Calculated properties

When the (01-12) face of Li2Ta4O11 [R-3c, No. 167] is calculated with r2SCAN, the γ_surf is 1.1 J m-2.

When ilmenite-type MgSnO3 is calculated with PBE0, the calculated bandgap energy is 5.3 eV. When MgSnO3 (phase not stated) is measured, the optical gap is 3.38 eV (film, direct allowed, spray-deposited from 1:1 Mg:Sn solution, annealed at 500 C, Tauc plot).

When NaTlS3 [Cm, No. 8] is calculated with BSE on r2SCAN, the sulfur K-edge XANES linear dichroic signal is 0.61 Mb and the BSE depth of the lowest-energy S K-edge XAS peak below the CBM is 1.4 eV.

When LiTiO2 [I41/amd, No. 141] (temperature: 300) is calculated with self-consistent phonons (a learned potential corrected by r2SCAN, on DFT's structure as the potential relaxed it when warm), the lowest static phonon frequency in the supercell at 300 K (SCPH, r2SCAN-corrected potential) is 116 1/cm, the static frequency of the softest cell-doubling mode at 300 K (SCPH, r2SCAN-corrected potential) is 137 1/cm, the static frequency of the lowest Γ-point optical phonon at 300 K from SCPH with an r2SCAN-corrected potential is 177 1/cm, the lattice anharmonicity σ for thermal plus zero-point displacements at 300 K by SCPH with an r2SCAN-corrected machine-learning force field is 0.25, the equilibrium volume at 300 K (SCPH, r2SCAN-corrected MLIP) is 8.79 Å3/atom and the SCPH phonon free energy at 300 K using a machine-learned potential corrected to r2SCAN is 54.4 meV/atom.

We ran r2SCAN on MgGa2Te2Se2 [C2, No. 5] and found that its r2SCAN phonon thermal conductivity in the a direction at 300 K from Boltzmann transport theory is 5.06 W m-1 K-1, its lattice thermal conductivity along the b axis at 300 K (BTE, r2SCAN) is 6.07 W m-1 K-1, its phonon thermal conductivity along the c axis at 300 K from r2SCAN Boltzmann transport calculations is 4.67 W m-1 K-1, its r2SCAN BTE mean free path Λ_50 at 50% thermal conductivity accumulation at 300 K is 78.3 nm, its Tr(κ_L)/3 of the isotopically pure material at 300 K (BTE, r2SCAN functional) is 5.35 W m-1 K-1 and its Γ_4ph/Γ_total of heat-carrying phonons at 300 K (r2SCAN, BTE) is 8.0 %.

When CdZnSn2As4 [I-4] is calculated with r2SCAN+rVV10, the magnetic moment is 0.0 μB per atom.

We ran r2SCAN on Fe11Co5 [Pm-3m] and found that its volume per atom is 11 Å3/atom.

When Mg2CdTe3 [Cmc21] is calculated with HSE06, the calculated bandgap energy is 2.7 eV.

When tavorite V(PO4)F is calculated with r2SCAN+U with the gap of HSE06, with independent particles, the extinction coefficient k of the film at 193 nm is 0.67 and the refractive index n of the film at 193 nm is 1.70.

When BaZn2O3 [Immm, No. 71] is calculated with a model fitted to full electron-phonon transport (PBEsol, on bands fitted to HSE06's), the optimized power factor S²σ for electron doping (directional mean, model calibrated on full matrix elements) is 2.4 μW/(cm K²).

When CaIn2O4 [Fd-3m, No. 227] is calculated with r2SCAN, the ρ is 5.55 g/cm^3, the energy relative to the most stable decomposition products is 15 meV/atom and the atomisation energy per atom is 4.84 eV per atom.

When Fe5(PO4)4 [P-1, No. 2] is calculated with r2SCAN+U, the shear modulus is 45 GPa and the elastic modulus is 112 GPa.